First-principles data

formula & system & method & remark & result \\
\hline
β-Si$_3$N$_4$(0001) with F and NH coverages of 6.0 and 6.0 nm⁻² & etch step (*N)SiF3 + COF2(g) → *N(COF) + SiF4(g) (COF2 breaking the last Si-N back bond; once the site has reacted with 2 HF), cell area 1.50 nm² & transition-state theory on HSE06-D3(BJ)//r²SCAN+rVV10 & r2SCAN+rVV10 missed its lab check on barriers & log10 of the elementary-step rate per free surface site in s⁻¹ from the gas at p = 1 Torr and T = 25 °C -43.1; log10 of the elementary-step rate per free surface site in s⁻¹ from the gas at p = 1 Torr and T = 250 °C -24.5; log10 of the elementary-step rate per free surface site in s⁻¹ from the gas at p = 1 Torr and T = 600 °C -14.4; log10(k/s⁻¹) for barrier crossing from the adsorbed state at 25 °C -37.1; log10(k/s⁻¹) for barrier crossing from the adsorbed state at 250 °C -16.7; log10(k/s⁻¹) for barrier crossing from the adsorbed state at 600 °C -5.7 \\
α-cristobalite SiO$_2$(101) with a single-silanol surface concentration of 4.9 × 10¹⁴ cm⁻² & reaction O-Ti(OEt)3* + H2O → O-Ti(OH)(OEt)2* + EtOH (co-reactant's ligand exchange; following O-H* + Ti(OEt)4 → O-Ti(OEt)3* + EtOH; the grafted Ti is bonded to one O of the surface), cell area 1.63 nm² & transition-state theory on HSE06-D3(BJ)//r²SCAN+rVV10 with a CCSD(T) cluster correction & r2SCAN+rVV10 missed its lab check on barriers; the products lie above the transition state & common logarithm of the reaction rate in s⁻¹ per open site under 1 Torr of reactant gas at 100 °C 5.0; common logarithm of the reaction rate in s⁻¹ per open site under 1 Torr of reactant gas at 200 °C 4.3; common logarithm of the reaction rate in s⁻¹ per open site under 1 Torr of reactant gas at 300 °C 3.8; common logarithm of the reaction rate in s⁻¹ per open site under 1 Torr of reactant gas at 400 °C 3.4; log10(k/s⁻¹) from the adsorbed state at 100 °C 8.2; log10(k/s⁻¹) from the adsorbed state at 200 °C 9.1 \\
(100) germanium with a 2×1 dimer reconstruction and every dimer atom singly H-terminated & etch step (*Ge)2(*GeH)Ge(CH3) + HF(g) → (*Ge)2GeF(CH3) + *GeH2 (HF breaking the Ge-Ge dimer bond), cell area 1.28 nm² & transition-state theory on RPBE//r²SCAN+rVV10 & r2SCAN+rVV10 missed its lab check on barriers & log10 of the elementary-step rate per free surface site in s⁻¹ from the gas at p = 1 Torr and T = 25 °C -20.6; log10 of the elementary-step rate per free surface site in s⁻¹ from the gas at p = 1 Torr and T = 250 °C -10.4; log10 of the elementary-step rate per free surface site in s⁻¹ from the gas at p = 1 Torr and T = 600 °C -4.9 \\
F-covered amorphous Al$_2$O$_3$ (7.2 F atoms/nm²) & ligand transfer F* + GeCl4 → Cl* + GeFCl3, which hands Cl to a top Al atom (originally bonded to 2 O and 2 F), 1.11 nm² supercell & transition-state theory on HSE06-D3(BJ)//r²SCAN+rVV10 & r2SCAN+rVV10 missed its lab check on barriers; a lower path may exist; one patch of a glass that a learned potential made; the surface is metastable, as it has a lower form & log10 of the gas-surface reaction rate per open site in s⁻¹ at 1 Torr and 150 °C, gas phase as the initial state -2.5; log10 of the gas-surface reaction rate per open site in s⁻¹ at 1 Torr and 250 °C, gas phase as the initial state -1.9; log10 of the gas-surface reaction rate per open site in s⁻¹ at 1 Torr and 350 °C, gas phase as the initial state -1.5; log10(k/s⁻¹) from the adsorbed state at 150 °C 0.8; log10(k/s⁻¹) from the adsorbed state at 250 °C 2.9; log10(k/s⁻¹) from the adsorbed state at 350 °C 4.3 \\
Si(110) with a single hydrogen atom chemisorbed on each first-layer silicon atom & etch step (*Si)(*SiH)2SiH + NF2(g) → (*Si)(*SiH)2Si• + NHF2(g) (NF2• taking H), cell area 1.25 nm² & transition-state theory on r²SCAN+rVV10 & this method missed its lab check on barriers; semilocal DFT tends to lower or remove radicals' barriers & log10 of the elementary-step rate per free surface site in s⁻¹ from the gas at p = 1 Torr and T = 25 °C -2.1; log10 of the elementary-step rate per free surface site in s⁻¹ from the gas at p = 1 Torr and T = 250 °C 0.0; log10 of the elementary-step rate per free surface site in s⁻¹ from the gas at p = 1 Torr and T = 600 °C 1.2; log10(k/s⁻¹) for barrier crossing from the adsorbed state at 25 °C 5.9 \\